clean Ge(111)-2×2 with adatoms, reaction Ge2H6(g) → Ge2H5* + H* (dissociative adsorption; Ge2H5 goes to the Ge adatom and H to the Ge rest atom) at an adatom and the nearest rest atom (bare Ge and bare Ge), 1.66 nm² cell | rev-vdW-DF2//r2SCAN+rVV10 (remark: not checked against measurements) | adsorption energy prior to reaction, negative for binding -0.35 eV | reaction energy relative to the separated reactants -0.85 eV
aqueous cleavage of the Si-H bond of Si(OSiH3)2(SiH3)-H (a cluster model of silicon's native oxide) by acid hydrolysis with H3O⁺, adduct-free direct pathway, 1 M etchant, 3 added explicit waters | ωB97M-V/C-PCM//B3LYP-D4 (remark: this method missed its lab check; probably too high, as the hydronium must stay beside the bond) | effective activation Gibbs energy at 25 °C (maximum rise above the lowest preceding minimum, reactants included) 127.5 kJ/mol | log10 of the Eyring rate constant per bond (s⁻¹) at 25 °C and 1 M etchant -9.5